First-principles data

ZrCuSiAs [P4/nmm]
functional: GGA-PBE
near-Fermi-level density of states (DOS, window half-width ≈ 0.2 eV): 0.182 states/eV per atom

wolframite-type MgWO4 [P2/c], +1.6% biaxial strain in the (100) plane, other dimensions held
functional: GGA-PBEsol
low-frequency dielectric constant: 14.8
experiment: unstrained MgWO4 (P2/c): static permittivity = 18 (298 K, eps11 component, 5-500 kHz)

Nb2NiRuSi2 [R-3m]
functional: MACE-MPA-0 (machine-learned potential)
volume: 16.0 Å3/atom

O6Sr2TiZr [I4/m], -0.75% strain applied along the [110] axis
functional: GGA-PBEsol
remark: doubtful
CBM effective mass: 0.76 m0

monoclinic MnS4Sb2 [C2/m]
functional: LDA+U
highest spin magnetic moment among all atomic sites: 4.342 μB

MoN4Nb2Ti [P3m1], (11-20) in-plane biaxial strain of -1%
functional: optB88-vdW
near-Fermi-level density of states (DOS, window half-width ≈ 0.2 eV): 0.416 states/eV per atom

ZrTiO4 [P2/c], -1.2% biaxial strain in the (001) plane
functional: GGA-PBEsol
strain energy per atom: 3.080 meV/atom
⟨σ∥⟩ (tension positive): -3.088 GPa

Cd2Co6Pr3 [Im-3m]
functional: GGA-PBE
remark: 4f levels left out
calculated Eg sampled on the k-grid (possibly larger than the full-zone gap, set to 0 when less than 0.1 eV): 0.00 eV

C2SiZr [P3m1]
functional: GGA-PBEsol
theoretical density: 4.524 g/cm^3
⟨dNN⟩: 1.989 Å
lattice parameter a: 3.308 Å
c-axis length: 16.66 Å
mean Zr-site bond distance (CN = 4): 2.133 Å

half-Heusler yttrium platinum bismuth, (111) in-plane biaxial strain of -1.5%
functional: PET-OMat-S (machine-learned potential)
strain energy per atom: 5.825 meV/atom
⟨σ∥⟩ (tension positive): -2.523 GPa

Al2TaZr [P3m1]
functional: PET-MAD-S 1.6 (machine-learned potential)
remark: without LO-TO splitting
top zone-centre optical mode: 380 1/cm

BaBi2Mg2 [P-3m1], +2.4% strain applied along the [0001] axis
functional: GW (G0W0@LDA)
calculated Eg^dir: 1.094 eV

GeSi2 [P-3m1]
functional: rSCAN
volume: 21.0 Å3/atom

Al2CoIr [P4/mmm]
functional: GGA-PBEsol
formation enthalpy: -0.79 eV atom⁻¹

CuSSeV [Pmm2], biaxially strained by +1% in the (001) plane, cell otherwise fixed
functional: GGA-PBEsol
near-Fermi-level density of states (DOS, window half-width ≈ 0.2 eV): 0.412 states/eV per atom
average band velocity magnitude at EF: 2.529 10⁵ m/s
spin polarisation in the vicinity of the Fermi level: 99.91 %
highest spin magnetic moment among all atomic sites: 1.834 μB
strain energy per atom: 2.035 meV/atom
⟨σ∥⟩ (tension positive): 1.761 GPa

Al3InP4 [P-43m], +0.5% uniaxial strain along [001]
functional: GGA-PBEsol
remark: without LO-TO splitting
top zone-centre optical mode: 424 1/cm